HSE predicts that the Re_{Si} defect in alpha-quartz SiO2 [P3_221, trigonal] (charge -1, spin 2, about C2 symmetry, nucleus: O with 2 Si at 1.60 to 1.62 Å, 4.04 Å from the atom with the most spin, mean of 2 alike) (remark: the ground state is unsure) has a Fermi contact hyperfine coupling a_iso of ¹⁷O of -0.86 MHz, an A_dip(¹⁷O) (A∥ = A_iso + 2A_dip) of -0.23 MHz, an oxygen-17 quadrupole coupling constant (QCC) of -5.25 MHz, an asymmetry of the EFG tensor of 0.35, a local spin population from Voronoi analysis of 0.003 electrons and an atomic p spin population ρp (PAW sphere) of 0.002 electrons. PBE0-D3(BJ) predicts that the gas-phase reaction SiF4(PMe3) → SiF4 + PMe3 has a length of the Si-P bond to the dissociating ligand before dissociation of 2.457 Å, a cumulative Wiberg-Mayer bond order of the leaving ligand to the remaining fragment of 0.51, an inverse compliance constant of the breaking bond of 54 N/m, a q_Bader(leaving ligand) in the reactant of 0.17 e and a bond snapping energy (electronic, unrelaxed fragments) of 152 kJ mol⁻¹. transition-state theory on optB88-vdW//r²SCAN+rVV10 predicts that the reaction Ru(EtCp)2 → C14H17Ru* + H* (by C-H scission; Ru(EtCp)2 = bis(ethylcyclopentadienyl)ruthenium) at a full inhibitor layer of ethanethiol (bound by EtSH → C2H5S* + ½ H2; 6.3 per nm²) on bare Ru(0001) surface (supercell area 1.57 nm², p_gas = 10 Pa) (remark: not checked against measurements; a higher saddle may lie on the way; an unconfirmed saddle; with estimated vibrations) has an Arrhenius activation energy Ea with the adsorbed state as initial state, T = 250 °C of 2.64 eV, a common logarithm of the forward reaction rate coefficient (per second, from the adsorbed state) at 250 °C of -12.6, a log10 of the back-reaction rate constant in s⁻¹ at 250 °C of 8.6 and a log10 of the reaction probability per surface collision at 250 °C of -23.6. CCSD(T)//ωB97X-D3(BJ) predicts that the dipolar dissociation (DD) channel e⁻ + RhOF2 → F⁻ + [RhOF]⁺ + e⁻ (gas phase) (remark: not checked against measurements; some of this molecule's thresholds have a large triples correction) has a thermochemical threshold at 0 K of 10.24 eV. PBEsol ΔSCF on r²SCAN+rVV10 geometries predicts that an F atom (in F4W; bonded to W, and to Ti of the surface; one of 2 alike) of reacted WF6 (split into F4W (on Si and Ti), F (on Si and Ti) and F (on Ti)) on bare TiSi2 (001) substrate (C54 phase) (adsorbed at a surface density of 0.64 × 10¹⁴ per cm²) (remark: its lab check passed, but had no case like this; the thin slab distorts; the surface is metastable, as it has a lower form; other products may be lower) has a F 1s core-level binding energy (CLBE, Fermi-level reference, aligned to one measured peak) of 685.36 eV. r²SCAN predicts that NbLiO3 [R3c, rhombohedral] (LiNbO3 structure, under uniaxial compressive stress along [2-1-10]) has a dilatation ΔV/V0 at an applied compressive strain of 12% of -4.9 %, a dilatation ΔV/V0 at an applied compressive strain of 14% of -5.0 % and a dilatation ΔV/V0 at an applied compressive strain of 16% of -4.7 %. r²SCAN+rVV10 gives wurtzite AlN with Ca on 4.17% of the cation sites and V on 2.08% of the cation sites (stress-free, one quasi-random Al45Ca2VN48 cell, uniform polarization reversal through the layered hexagonal structure) (remark: not checked against measurements) a switching barrier Eb of 206.7 meV per formula unit, a relative energy of the reversed state (initial state = 0, dopants not redistributed) of 0.8 meV per formula unit and a c-axis spontaneous polarization, half the polarization change on switching of 131.9 μC/cm2. rev-vdW-DF2 gives an ordered monolayer of the silanetriol C12H28O3Si (O-H* + R-Si(OH)3 → O-Si(OH)2R* + H2O, R = dodecyl) on β-phase Si3N4(0001) (areal densities: OH 6.0 nm⁻², NH 6.0 nm⁻²) (4 molecules per square nanometre, with 2 in the computational cell) (remark: the silanes aren't cross-linked) a number of gauche torsions along the tails, Ng of 0 per cell, a number of adsorbate–surface bonds averaged over the molecules of 1 per molecule and an average Si–O bond length (molecule–surface) of 1.65 Å. HSE predicts that Cr on Al's site in ScAl7N8 [Cm] (an ordered alloy, on the 2a site with 4 N neighbours at a mean 1.91 Å) has a nearest-neighbour Cr–N distance, charge state -1 of 2.07 Å, a chromium displacement from the lattice site in the -1 charge state of 0.07 Å, a nearest-neighbour Cr–N distance, charge state -2 of 2.13 Å and a chromium displacement from the lattice site in the -2 charge state of 0.14 Å. HSE predicts that an O vacancy with one H inside, in amorphous InZnO (cation ratio In:Zn = 1:5) (Fermi level at the CBM, ½O2 and ½H2 as reference states, averaged over 3 sites with 2 In and 2 Zn as nearest neighbors) (remark: a learned potential made the glass; not checked against measurements) has a defect formation energy, q = +1 of 2.90 eV. transition-state theory on rev-vdW-DF2//r²SCAN+rVV10 gives the reaction [C4H9S]* + HfCl4 → Cl* + [C4H9S]HfCl3 at a full inhibitor layer of butanethiol (bound by BuSH → C4H9S* + ½ H2; 5.6 per nm²), less one molecule per cell, on pristine (100) surface of TiN (supercell area 1.78 nm², p_gas = 10 Pa) (remark: not checked against measurements; from a constrained structure, not a true saddle; the constraint may raise the top; the products lie above the transition state; the reference layer relaxed to a lower form; with estimated vibrations) an Arrhenius activation energy Ea with the adsorbed state as initial state, T = 250 °C of 1.07 eV, a common logarithm of the forward reaction rate coefficient (per second, from the adsorbed state) at 250 °C of 1.3 and a log10 of the reaction probability per surface collision at 250 °C of -13.5. B3LYP-D4/C-PCM gives the first transition state for H3PO4-assisted hydrolysis of the Si–N bond in Si(OH)3-NHCH3 (SiCN cluster model) in aqueous solution (3 further explicit waters, etchant at 1 mol/L, associative path; at this point: Si-O forms) a Si(central)–N(leaving) bond length of 1.881 Å, a magnitude of the imaginary vibrational frequency of 151 1/cm, a forming Si–O bond distance of 2.348 Å and an angle between the incoming and leaving groups at the reaction center of 174 deg. HSE06 on r²SCAN geometries gives an In atom (bonded to 5 O; 3.82 Å from the defect) at an O vacancy holding one H (charge +1; as H on metal; the missing O was bonded to 3 In; nearest metals In at 2.0 Å, In at 2.0 Å, In at 2.2 Å, Ga at 3.5 Å and Zn at 3.7 Å) in amorphous In-Ga-Zn oxide (In:Ga:Zn = 3:1:2) (remark: such values missed their lab check, which had only other elements; a learned potential made the glass) a C_Q (e²qQ/h) of ¹¹⁵In of 270 MHz. GGA-PBEsol predicts that TaC [Fm-3m, cubic] (stretched along [100], otherwise unconstrained) (remark: the same calculation in r2SCAN missed its lab check; in r2SCAN an instability sets in before the peak) has an ideal tensile strength σ_ideal at the first Cauchy stress maximum of 45.7 GPa. HSE06 (partly with r²SCAN force constants) + T-matrix and Boltzmann transport gives the Ti_{C} defect in 3C-SiC [F-43m, cubic] (q = +2, Ti relaxed off-site to a vacancy–interstitial-like geometry, no electron–phonon scattering, defect density 1e20 cm⁻³) (remark: the same calculation in r2SCAN missed its lab check on dopants that give free carriers; the defect's scattering is probably a little low; may not be converged in the phonon mesh; from a small supercell, whose images affect the defect strongly) a drop in κ_lat at T = 300 K of 64 % and a thermal resistivity increment ΔW (300 K) of 3.3 m K/kW. r²SCAN+rVV10 gives butanal adsorbed on Si(100)-(2×1), with one OH and one H on each dimer, and every OH on the same side of the row (adsorbed without dissociation, 0.85/nm²) (remark: at best metastable, as a reacted form is lower in r2SCAN+rVV10) a Q_Bader(adsorbate), net of 0.01 e and an adsorption-induced change in vacuum level, ΔE_vac of -0.42 eV. transition-state theory on rev-vdW-DF2//r²SCAN+rVV10 predicts that the reaction [C6H6N]* + MoCp2H2 → H* + [C6H6N]MoH(C5H5)2 (MoCp2H2 = bis(cyclopentadienyl)dihydridomolybdenum) at a full inhibitor layer of aniline (bound by aniline + OH* → C6H6N* + H2O; 4.5 per nm²), less one molecule per cell, on a-Al2O3 (7.2 OH/nm²) (supercell area 1.11 nm², p_gas = 10 Pa) (remark: not checked against measurements; from a constrained structure, not a true saddle; one patch of a glass that a learned potential made; the slab has a lower form; with estimated vibrations) has an Arrhenius activation energy Ea with the adsorbed state as initial state, T = 250 °C of 2.88 eV, a common logarithm of the forward reaction rate coefficient (per second, from the adsorbed state) at 250 °C of -15.5 and a log10 of the reaction probability per surface collision at 250 °C of -28.1. scalar-relativistic r²SCAN predicts that an isolated pair of neutral B and Pd atoms (lowest electronic state found, classical scattering by the repulsive part of the potential, B striking Pd at rest, by laboratory energy) (remark: not checked against measurements) has an elastic stopping cross section at 110 eV of 41.9 eV Å², an elastic stopping cross section at 330 eV of 75.5 eV Å², an elastic stopping cross section at 1102 eV of 116 eV Å² and an elastic stopping cross section at 3305 eV of 151 eV Å². LAK on r²SCAN geometries gives InAs:S (F-43m, N_S = 5.6×10²⁰ cm⁻³, 3.12% of As sites) (ordered neutral dopants, r2SCAN+rVV10 lattice parameters of the pristine host, spin-orbit coupling neglected) (remark: the same calculation in HSE06 missed its lab check) a calculated doping-induced band gap change between the host-like band edges of -0.041 eV. HSE predicts that the Cl_{i} defect in TiZrPb2O6 [R3m, rhombohedral] (remark: the guest may have taken a host atom's site; this charge state isn't settled) has a nearest-neighbour Cl–Ti distance, charge state +1 of 2.38 Å. PBEsol at r²SCAN's lattice gives the (P_{Si} + H_{i}) complex in zincblende Si0.5Ge0.5 [F-43m, cubic] (ordered alloy, charge state 0, C_3v symmetry) (remark: may depend on the cell's size and k-points) a P-H bond distance at the defect site of 1.534 Å. r²SCAN predicts that an O atom (neighbours Ga at 1.86 Å (which has 3 O), Ga at 1.88 Å (4 O), Ga at 1.90 Å (5 O); 2.98 Å from the defect) at an O vacancy (charge +1; the missing O was bonded to 4 Ga; nearest metals Ga at 1.8 Å, Ga at 2.2 Å, Ga at 2.2 Å, Ga at 2.3 Å and Ga at 3.4 Å) in Ga2O3 in the amorphous state (remark: a learned potential made the glass; this form is never the stable one in HSE06) has an atomic s spin population ρs in the PAW sphere of 0.004 electrons and a p-electron spin moment of the atom within its PAW sphere of 0.055 electrons. B3LYP-D4/C-PCM with no outer waters predicts that aqueous-phase [NiI(H2O)5]+ (octahedral structure, 2S + 1 = 3) has a max. harmonic vib. freq. of 3825 1/cm. CCSD(T)//ωB97X-D3(BJ) predicts that the gas-phase dissociative electron attachment e⁻ + EtCp → C5H4⁻ (SMILES [C]1C=CC=C1) + C2H5 (parent molecule: ethylcyclopentadienyl radical) (remark: not checked against measurements) has a thermochemical threshold at 0 K of 2.67 eV. transition-state theory on r²SCAN+rVV10 predicts that the reaction Si-N + NH3 → Si-NH2 + H-N of one molecule with one Si-N bond in Si2N2O in the amorphous state (one representative scissile bond of 1.69 Å making angles of 90° and 156° at N, first shells: 1 O and 3 N around the attacked Si, 3 Si around the leaving N) (remark: not checked against measurements; a learned potential made the glass; may be several orders of magnitude too high; rough, as the saddle's unstable mode wasn't resolved; the attacked bond doesn't fully break; a higher saddle may lie on the way; no tunnelling or back reaction) has a log10(k/s⁻¹) at 25 °C, with the molecule already next to the bond of -11.1 and a log10(r/s⁻¹) for the per-bond rate r at 25 °C and an equilibrium gas pressure of 1 bar of -37.1. r²SCAN-D4//ωB97X-D3(BJ) predicts that BO⁻ formation through loss of neutral OH in DEA to gaseous BO(OH) (remark: not checked against measurements) has a thermochemical threshold at 0 K of 3.61 eV. PBEsol + Boltzmann transport predicts that Si-terminated fluorite NiSi2(111) roughened by a half-monolayer strip of its own atoms between two straight steps (cut with its top layer 0.78 Å above the next (Ni) layer, steps about 13.2 Å apart, 100 Å² surface cell) (remark: the same calculation in r2SCAN missed its lab check on pure metals) has a diffuse scattering fraction 1 - p (0 for specular scattering) of 0.558, a ⟨Δρ·d⟩ per surface, average over current directions, thick film of 15.82 μΩ cm nm, an excess resistivity–thickness product per surface in the thick-film limit, with current along the [10-1] step edges of 13.01 μΩ cm nm and a surface-induced resistivity increment times thickness, Δρs·d, per surface (thick film, transport along [1-21], perpendicular to the steps) of 18.64 μΩ cm nm. ωB97M-V//ωB97X-D3(BJ) gives bond scission in a free Pb(OH)2 molecule to form Pb(OH) and OH (remark: not checked against measurements) a dissociation energy at 0 K of 3.37 eV. harmonic transition-state theory on rev-vdW-DF2 gives the reaction Al(C2H5)(Cp)* → Al(Cp)* + C2H5* on Al/Sc-terminated Al3Sc(111) (remark: this method missed its lab check on barriers) a 200 °C forward rate constant, log10(k/s⁻¹) of 5.7, a 300 °C forward rate constant, log10(k/s⁻¹) of 6.8, a 400 °C forward rate constant, log10(k/s⁻¹) of 7.6 and a log10 of the reverse reaction rate per site in s⁻¹ at unit coverages and 300 °C of 6.6. CCSD(T)//ωB97X-D3(BJ) predicts that the electron-induced ion-pair dissociation of gaseous ZnCl2(NH3) into NH3⁺ and ZnCl2⁻ (remark: not checked against measurements) has a thermochemical threshold at 0 K of 9.98 eV. PBE0-D3(BJ) gives gaseous CoH(PF3)4 a d(Co-P), central atom to ligand of 2.045 Å, a d(Co-H), central atom to ligand of 1.476 Å, an intrinsic atomic orbital charge of the central Co atom of 0.05 e and a Bader charge on the central Co of -0.08 e. r²SCAN predicts that molybdenum in place of an ruthenium atom in amorphous Ru37Ta37N26 (mean of the per-site values) (remark: not checked against measurements; a learned potential made the glass; only 2 sites gave a value) has an energy of substitution with Mo and Ru chemical potentials taken from the bulk elements of 0.49 eV.